{"compound": "TlFeO2", "space_group": "No. 122", "method": "r2SCAN linear response", "spin-wave bandwidth (linear response) [meV]": 179, "θ_CW (linear response) [K]": -1484, "magnon velocity from linear response [km/s]": 55.7}
{"compound": "BaFe2OS2", "space_group": "No. 59", "method": "r2SCAN linear response", "spin-wave bandwidth (linear response) [meV]": 126, "θ_CW (linear response) [K]": -894, "magnon velocity from linear response [km/s]": 45.5, "Néel temperature in the mean-field approximation (linear response) [K]": 847}
{"compound": "Rb2CoPdF6", "space_group": "P4/mmm", "method": "r2SCAN linear response", "spin-wave bandwidth (linear response) [meV]": 324, "θ_CW (linear response) [K]": -421, "magnon velocity from linear response [km/s]": 38.9}
{"compound": "BiCuO3", "space_group": "No. 161", "method": "r2SCAN linear response", "spin-wave bandwidth (linear response) [meV]": 389, "θ_CW (linear response) [K]": -668, "magnon velocity from linear response [km/s]": 133.0}
{"compound": "Rb3MgPd2F9", "space_group": "No. 123", "method": "r2SCAN linear response", "spin-wave bandwidth (linear response) [meV]": 329, "θ_CW (linear response) [K]": -944, "magnon velocity from linear response [km/s]": 135.5}
{"compound": "NaFeAs (sodium iron arsenide)", "space_group": "No. 129", "method": "r2SCAN linear response", "spin-wave bandwidth (linear response) [meV]": 278, "θ_CW (linear response) [K]": -681, "magnon velocity from linear response [km/s]": 82.7}
{"compound": "AuRuF6", "space_group": "No. 2", "method": "r2SCAN linear response", "spin-wave bandwidth (linear response) [meV]": 175, "θ_CW (linear response) [K]": 24, "magnon velocity from linear response [km/s]": 22.5}
{"compound": "CuO (cupric oxide)", "space_group": "No. 139", "method": "r2SCAN linear response", "spin-wave bandwidth (linear response) [meV]": 422, "θ_CW (linear response) [K]": -258, "magnon velocity from linear response [km/s]": 151.2}
{"compound": "NiAs2O6", "space_group": "No. 162", "method": "r2SCAN linear response", "spin-wave bandwidth (linear response) [meV]": 11, "θ_CW (linear response) [K]": -40, "magnon velocity from linear response [km/s]": 7.1}
{"compound": "cubic perovskite thallium manganese chloride", "method": "r2SCAN linear response", "spin-wave bandwidth (linear response) [meV]": 24, "θ_CW (linear response) [K]": -251, "magnon velocity from linear response [km/s]": 10.6, "observed": "Curie-Weiss temperature -231 K (powder, fit above 160 K)"}
{"compound": "KIr(PO4)2", "space_group": "No. 12", "method": "r2SCAN linear response", "spin-wave bandwidth (linear response) [meV]": 67, "θ_CW (linear response) [K]": -232, "magnon velocity from linear response [km/s]": 48.0}
{"compound": "LiCo2FeS4", "space_group": "No. 5", "method": "r2SCAN linear response", "spin-wave bandwidth (linear response) [meV]": 168, "θ_CW (linear response) [K]": -1117, "magnon velocity from linear response [km/s]": 39.2, "Néel temperature in the mean-field approximation (linear response) [K]": 1035}
{"compound": "T-lanthanum cuprate", "space_group": "No. 139", "method": "r2SCAN linear response", "spin-wave bandwidth (linear response) [meV]": 520, "θ_CW (linear response) [K]": -219, "magnon velocity from linear response [km/s]": 170.6}